Simulation summary

We ran HSE06 on TcCu₂KCl₈ (No. 2) and found that its computed band gap is 0.98 eV.
We ran r²SCAN+rVV10 on Tl₂ZrB₂O₆ (No. 166) and found that its distance to the next valence band is 0.32 eV.
We ran r2SCAN on Pd₆NaSi₄ (No. 187) and found that its wavelength (dip in reflectance) is 560 nm and its reflectance (dip in reflectance) is 46 %.
When V₂Bi₄O₁₁ (No. 8) is calculated with r²SCAN shifted to the HSE06 gap, the refractive index at 589 nm (at 50° from a) is 2.32, the refractive index at 589 nm (along b) is 2.33 and the refractive index at 589 nm (at 39° from c) is 2.34. In the lab, Bi2VO5.5 (alloy) shows a refractive index of 2.4 (film, at 532 nm).